DFT results

Within r2SCAN-D4//ωB97X-D3(BJ), the gas-phase dissociative electron attachment e⁻ + ZrCpCl3 → ZrCpCl2⁻ + Cl (remark: not checked against measurements; a ground state's spin is unsure) is found to have an E_th (thermochemical, 0 K) of 3.77 eV. Within B2GP-PLYP-D3(BJ)//ωB97X-D3(BJ), the gas-phase ion-pair formation e⁻ + Hf(SiMe3)(OMe)3 → Hf(SiMe3)(OMe)2⁺ + OCH3⁻ + e⁻ (remark: not checked against measurements) is found to have an E_th (thermochemical, 0 K) of 9.64 eV. LiCl(g) + e⁻ → Li(g) + Cl⁻(g) was studied in r2SCAN-D4//ωB97X-D3(BJ) (remark: not checked against measurements), where its E_th (thermochemical, 0 K) equals 1.16 eV. the gas-phase dissociative ionization e⁻ + MoO2F → MoO2⁺ + F + 2 e⁻ was studied in B2GP-PLYP-D3(BJ)//ωB97X-D3(BJ) (remark: not checked against measurements; spin-contaminated), where its E_th (thermochemical, 0 K) equals 14.48 eV.